First-principles data

* Zr2Ta5C7 in C2/m: MACE-MPA-0 (machine-learned potential) polycrystalline shear modulus in the Voigt-Reuss-Hill approximation 219.4 GPa, polycrystalline Young's modulus (Hill) 545.2 GPa